compound; case; method; remark; ω_harm [cm^-1]
α-cristobalite SiO2(101) with 4.9 single silanols per nm²; "band of the wag of CH2 bonded to C and Ru (the higher in wavenumber of 2 such; one mode per cell) at the reacting site after the step O-H* + Ru(EtCp)(dmpd) → O-Ru(dmpd)* + EtCpH (dmpd = 2,4-dimethylpentadienyl), 1.6 nm² cell"; r²SCAN+rVV10; "such values missed their lab check in r2SCAN+rVV10; the product may have lower forms"; 1057